Simulation summary

Task: estimate the r2SCAN result for tetragonal Al8Cr4Tm (space group I4/mmm).
Answer: average volume per atom 16.1 Å³ per atom

Task: estimate the r2SCAN+rVV10 result for cubic As3Sn4 (space group I-43d).
Answer: total magnetic moment per atom 0.00 μB per atom

Task: estimate the HSE06 result for Sr5Bi2O2 (space group C2/m).
Answer: total magnetic moment per atom 0.00 μB per atom

Task: estimate the r2SCAN result for the tetragonal Al2GeTe (001) surface (space group P-4m2).
Answer: surface energy per unit area 0.75 J m-2

Task: estimate the r2SCAN result for the orthorhombic Cd3Ho2Ni2 (111) surface (space group Cmmm) (spin-unpolarized).
Answer: surface energy per unit area 0.96 J m-2

Q: What does BSE on r2SCAN give for orthorhombic FNO (space group P212121)?
A: The O K-edge linear dichroism is 5.34 Mb and the BSE core-exciton binding energy of the first O K-edge peak is 7.6 eV.

Task: estimate the HSE06 result for monoclinic Ag2GeHgS3Te (space group Cm).
Answer: theoretical band gap E_g 0.84 eV

Q: What does r2SCAN+U, with independent particles give for orthorhombic FeO4Pt (space group Cmmm)?
A: The k (film, λ = 365 nm) is 1.24 and the index of refraction of the film at 365 nm is 2.68.

Q: What does r2SCAN+rVV10 give for orthorhombic La4P3S (space group Cmmm)?
A: The spin polarization P of the electric current (P < 0 for minority spin) is 0.00 %, the root mean square Fermi velocity is 6.99 10⁵ m/s, the smallest principal plasma frequency is 3.40 eV, the bulk resistivity times mean free path, ρ_0λ is 29.4 10⁻¹⁶ Ω m², the minimum ρλ over the transport axes is 28.9 10⁻¹⁶ Ω m² and the resistivity–mean free path product along the least favorable axis is 30.3 10⁻¹⁶ Ω m².

Q: What does r2SCAN+rVV10 give for rhombohedral Cu3STaTe3 (space group R3m)?
A: The heat of formation is -0.39 eV atom⁻¹.

Task: estimate the r2SCAN result for hexagonal B6Rh9Y2 (space group P6/mmm).
Answer: electron-phonon resistivity at 300 K 11.7 μΩ·cm

Task: estimate the r2SCAN result for hexagonal GaMgNd (space group P-62m).
Answer: luminous transmittance in daylight (10 nm film) 19 %, localized surface plasmon resonance quality factor −ε_1/ε_2 at 633 nm 0.091, optical reflectivity at a wavelength of 633 nm 60 % and ΔR between polarizations at 633 nm 2 points

Q: What does strained cells' levels (r2SCAN, without spin-orbit coupling) give for orthorhombic FGaO (space group Pmn21)?
A: The deformation potential constant E_1 for electrons is 8.4 eV.

Task: estimate the r2SCAN result for the (001) surface of Nb3NiSi3 (space group C2/m) (no spin).
Answer: WF 4.32 eV

Q: What does rev-vdW-DF2 give for SiSe (space group Cmc21)?
A: The total magnetic moment per atom is 0.00 μB per atom.

Q: What does r2SCAN+rVV10 give for orthorhombic SSiTe (space group Pbam) (temperature: 300)?
A: The κ_ph ∥ c (300 K, BTE, r2SCAN) is 5.85 W/mK.

Q: What does HSE06 give for Sr2La2O5 (space group Cmcm)?
A: The total (electronic + ionic) dielectric constant is 23.3.

Q: What does TASK give for orthorhombic AsInO3 (space group Pnma)?
A: The theoretical E_g^dir − E_g (TASK) is 0.11 eV.

Task: estimate the r2SCAN result for the (010) surface of Gd7Ni2Te2 (space group Imm2).
Answer: surface energy per unit area 0.79 J m-2

Task: estimate the HSE06 result for rhombohedral B2O6SnZr (space group R-3).
Answer: theoretical E_g^dir 4.65 eV and theoretical band gap including spin-orbit coupling 4.54 eV

Task: estimate the r2SCAN with independent particles and HSE06's gap, where absorption reaches 1 per μm result for SrCaYBiO6 (space group P21) (remark: by direct transitions alone, 0.32 eV above the indirect gap).
Answer: photon energy at which the absorption coefficient reaches 1 μm⁻¹ 4.15 eV

Task: estimate the HSE06 result for CaFe2O4-type CaGa2O4.
Answer: theoretical band gap E_g 5.04 eV

Task: estimate the r2SCAN result for Ta2Mo2C3 (space group R-3m).
Answer: D_calc 11.86 g/cm³, ΔE vs. competing phases 18 meV atom⁻¹, cohesive energy 7.58 eV atom⁻¹ and DOS(E_F) 0.30 per eV per atom

Task: estimate the r2SCAN result for Y8P4S3 (space group C2/m).
Answer: heat of formation -1.96 eV atom⁻¹